With PBEsol, we obtain for randomly distributed Ta_Al substitutional defects in nickel monoaluminide (NiAl) (space group Pm-3m) (defect concentration 12% on the Al sublattice, 6.1 per 100 sites overall, FM starting configuration) a typical Ta–Ta nearest-neighbor distance of 3.67 angstrom, a typical shortest Ta–Al distance for each Ta atom of 2.88 angstrom, a typical shortest Ta–Ni distance for each Ta atom of 2.50 angstrom, a typical Al–Al nearest-neighbor distance of 2.85 angstrom, a typical shortest Al–Ni distance for each Al atom of 2.48 angstrom and a typical Ni–Ni nearest-neighbor distance of 2.84 angstrom.